According to DFT-r2SCAN, Ca2SbF4 (No. 166) has a formation energy from the elements of -3.57 eV atom⁻¹. At the DFT-r2SCAN level, CoZn2O3 (No. 36) shows a largest atomic magnetic moment of 2.40 μB, a net magnetization of 0.00 T and a ferromagnetic stabilization energy relative to the lowest competing magnetic order of -7 meV per magnetic atom. At the r2SCAN+rVV10 level, BeBrF (No. 62) shows a vacuum level offset ΔE_vac between the two sides of an isolated layer of 0.00 eV. At the r2SCAN+U+rVV10 level, MnBr (No. 11) shows an atomic volume of 25.3 Å³/atom. At the r2SCAN+U level, Sr2MnCrO6 (P4/mmm) shows a magnetic moment per atom of 0.00 μB per atom. According to r2SCAN+rVV10, BiPbO2Br (No. 63) has a mass density of 8.62 g cm⁻³, a signed distance to the hull of all other phases (positive above) of -73 meV per atom and a crystal binding energy relative to isolated atoms of 3.95 eV atom⁻¹. At the r2SCAN+rVV10 level, Cs3Au3SbAs (P21/m) shows an atomic volume of 34.1 Å³/atom. At the r2SCAN+rVV10 level, HBO2 (P1) shows a magnetic moment per atom of 0.00 μB per atom. In the lab, TiPbO3 (P4mm) shows a density of 7.9 g/cm³ (single crystal). According to DFT-r2SCAN, macedonite (TiPbO3) has a mass density of 7.60 g cm⁻³, a signed distance to the hull of all other phases (positive above) of -27 meV per atom and a crystal binding energy relative to isolated atoms of 5.75 eV atom⁻¹. Experiment gives Mn3GeN (I4/mcm) a saturation moment per atom of 0.158 μB (T4 tetragonal, approximate, extrapolated to 0 K and infinite field). According to DFT-r2SCAN, Mn3GeN (No. 140) has a magnetic moment per atom of 0.65 μB per atom. According to r2SCAN+U, CrLaSbO6 (No. 15) has an atomic volume of 13.3 Å³/atom. At the r2SCAN+rVV10 level, ScCaKS3 (No. 11) shows a mass density of 2.65 g cm⁻³ and a crystal binding energy relative to isolated atoms of 4.92 eV atom⁻¹. At the r2SCAN+U level, Fe4Sr2Ba2O11 (No. 65) shows a magnetic moment per atom of 0.00 μB per atom. At the DFT-r2SCAN level, InCu2Ti2 (No. 139) shows a formation energy from the elements of -0.15 eV atom⁻¹. At the DFT-r2SCAN level, half-Heusler CdLiP (No. 216) shows a mass density of 4.41 g cm⁻³ and a signed distance to the hull of all other phases (positive above) of -83 meV per atom. At the DD-RSH-CAM with spin-orbit coupling level, Zn3LuCsSe5 (No. 160) shows a calculated energy band gap of 2.93 eV. At the rev-vdW-DF2 level, Lu4O4TeSe (No. 65) shows a calculated direct gap Eg^dir of 1.55 eV. According to r2SCAN+U, MnCaF5 (No. 15) has a calculated Eg after Li filling of 0.60 eV. At the DFT-r2SCAN level, Zr6Ru2Cu (I4/mcm) (no spin) shows an atomic volume of 19.6 Å³/atom. At the r2SCAN+D4 level, Nb4Te4I3Cl9 (No. 1) shows a formation energy from the elements of -1.10 eV atom⁻¹. At the r2SCAN+rVV10 level, NbSiBr7Cl (C2/m) shows an atomic volume of 33.5 Å³/atom. At the DFT-HSE06 level, Mo2FeRbO8 (No. 164) shows a calculated energy band gap of 3.92 eV. According to r2SCAN+rVV10, BiBaF6 (No. 2) has a mass density of 6.56 g cm⁻³, a signed distance to the hull of all other phases (positive above) of 41 meV per atom and a crystal binding energy relative to isolated atoms of 4.32 eV atom⁻¹. At the r2SCAN+rVV10 level, NbLa3S6 (No. 167) (ISPIN = 1) shows a formation energy from the elements of -2.08 eV atom⁻¹. At the DFT-r2SCAN level, NiIrBe2 (Fm-3m) shows an atomic volume of 9.8 Å³/atom. In experiments on SbI3 (BiI3 type, R-3), the formation enthalpy is -23 kcal/mol, or -0.249 eV/atom (298 K). At the r2SCAN+rVV10 level, SbI3 (No. 62) shows a formation energy from the elements of -0.32 eV atom⁻¹. According to DFT-PBE, Cr2F5 (Cmmm) has a mass density of 3.11 g cm⁻³, a signed distance to the hull of all other phases (positive above) of 65 meV per atom and a crystal binding energy relative to isolated atoms of 4.46 eV atom⁻¹. According to the RPA on formation and cohesion (on PBEsol's orbitals), TlSr (No. 221) has a random-phase-approximation (RPA) formation energy of -0.46 eV atom⁻¹ and a RPA atomization energy per atom of 2.28 eV atom⁻¹. According to DFT-HSE06, CuLaS2 (No. 14) has a calculated energy band gap of 2.19 eV. According to vdW-DF-cx, BN (No. 160) has a magnetic moment per atom of 0.00 μB per atom. At the DFT-PBE level, Mo4TiB15 (No. 160) shows a mass density of 5.86 g cm⁻³, a signed distance to the hull of all other phases (positive above) of 45 meV per atom, a crystal binding energy relative to isolated atoms of 6.60 eV atom⁻¹ and an electronic density of states at the Fermi level N(EF) of 0.22 per eV per atom. At the r2SCAN+rVV10 level, Fe2WNa4As4 (No. 121) shows a mass density of 5.05 g cm⁻³ and a crystal binding energy relative to isolated atoms of 3.57 eV atom⁻¹.